Calculated properties

- C8H8N2O2 (C2/c), P = 4.5 GPa: rVV10 calculated VBM–CBM gap 2.14 eV